Computed values

With transition-state theory on ωB97M-V//r2SCAN+rVV10, we obtain for the reaction O-Sb(OEt)2* + H2S → O-Sb(OEt)(SH)* + EtOH (co-reactant's ligand exchange; following O-H* + Sb(OEt)3 → O-Sb(OEt)2* + EtOH; the grafted Sb is bonded to one O of the surface) on hydroxylated α-cristobalite SiO<sub>2</sub>(101) with 4.9 single silanols per nm² (1.63 nm² cell) (remark: r2SCAN+rVV10 missed its lab check on barriers) a log10 r (r in s⁻¹ per free site), from the gas phase at 1 Torr and 100 °C of -0.9, a log10 r (r in s⁻¹ per free site), from the gas phase at 1 Torr and 200 °C of -0.4, a log10 r (r in s⁻¹ per free site), from the gas phase at 1 Torr and 300 °C of -0.1, a log10 r (r in s⁻¹ per free site), from the gas phase at 1 Torr and 400 °C of 0.2, a log10 k<sub>ads</sub>→TS (k in s⁻¹) at 100 °C of 4.4 and a log10 k<sub>ads</sub>→TS (k in s⁻¹) at 200 °C of 5.8.